PBEsol gives YHfNi2Al4 [Amm2] an E_form of -0.6 eV per atom.
HSE06 gives Cu2Pd4AuSn [Amm2] an E_form of -0.4 eV per atom.
mBEEF gives Cd2Hg2S3Se [Pm] an E_form of -0.5 eV per atom.
mBEEF gives Al8Sb3P5 [C2] (remark: doubtful: it includes the strain energy of another functional's geometry) an E_form of -0.5 eV per atom.
PBEsol predicts that RuN2 [Pnnm] has an E_form of 0.2 eV per atom.
r2SCAN+SOC predicts that SnGe3 [Cmcm] has an E_form of 0.0 eV per atom.
MS-B86bl gives Ca2BiSb [R3m] (remark: doubtful: it includes the strain energy of another functional's geometry) an E_form of -0.8 eV per atom.
mBEEF gives zirconium titanate [Pmn2_1] an E_form of -3.4 eV per atom. Experimentally, ZrTiO4 (Pbcn) has a formation enthalpy of -2024.1 kJ/mol, or -3.4964 eV/atom (298 K).
SevenNet-0 (machine-learned potential) gives Cs5CuSb2 [R-3m] an E_form of -0.3 eV per atom.
rev-vdW-DF2 predicts that an ultrathin sheet of PuOI [P4/nmm] (layer count 1) has an E_form of -2.6 eV per atom.
r2SCAN+rVV10 gives Sc2MnRh3 [Cmmm] an E_form of -0.9 eV per atom.
r2SCAN+D3(BJ) predicts that Ba2YO3F [P4/nmm] has an E_form of -3.5 eV per atom.
HSE06 gives Ca2NiC2 [P-3m1] (remark: doubtful: it includes the strain energy of another functional's geometry) an E_form of -0.1 eV per atom.
rVV10 predicts that a sheet of VTaCSe2 [P3m1] (1 layer) has an E_form of -0.6 eV per atom.
BLYP+D3 gives LaCu2InO4 [P-3m1] (remark: doubtful: it includes the strain energy of another functional's geometry) an E_form of -1.7 eV per atom.
PBEsol predicts that Sr2CrNbO6 [Fm-3m] (remark: not the ground state) has an E_form of -2.9 eV per atom.
rVV10 gives LaPtI [P-3m1] an E_form of -1.5 eV per atom.
r²SCAN predicts that Sc3SeS2 [Immm] has an E_form of -2.0 eV per atom.
PET-OMat-S (machine-learned potential) predicts that Au5Ag4 [I4/mmm] has an E_form of -0.1 eV per atom.
r2SCAN+D3(BJ) gives Ga7N4P3 [R3m] (remark: doubtful: it includes the strain energy of another functional's geometry) an E_form of -0.4 eV per atom.
HSE06 gives ZrCoCu2 [I4/mmm] (remark: doubtful: it includes the strain energy of another functional's geometry) an E_form of 0.0 eV per atom.
r²SCAN gives MgZnGa [C2/m] an E_form of -0.1 eV per atom.
r²SCAN gives VRuIrGa [F-43m] an E_form of -0.5 eV per atom.
LDA predicts that BaSrAl4O8 [P1] (remark: doubtful: it includes the strain energy of another functional's geometry) has an E_form of -3.3 eV per atom.
GAM predicts that Ag4TeO5 [I4/m] (remark: doubtful: it includes the strain energy of another functional's geometry) has an E_form of -0.4 eV per atom.
WC gives Sc2VFeO6 [P2_1/c] (remark: doubtful: it includes the strain energy of another functional's geometry) an E_form of -2.8 eV per atom.
r²SCAN predicts that Mn4Fe7RhSi4 [P-43m] (remark: doubtful: it includes the strain energy of another functional's geometry) has an E_form of -0.2 eV per atom.
N12 gives Co2NiPtCu6 [Pm] an E_form of 0.0 eV per atom.
rVV10 predicts that an ultrathin sheet of Al2S2Se [C2/m] (layer count 1) has an E_form of -1.0 eV per atom.
PBEsol predicts that V3W3N4 [P4mm] has an E_form of -0.8 eV per atom.
MACE-MPA-0 (machine-learned potential) predicts that Zr3O2 [R-3c] has an E_form of -2.2 eV per atom.
HSE06 gives Ca5S4Se [C2/m] an E_form of -2.3 eV per atom.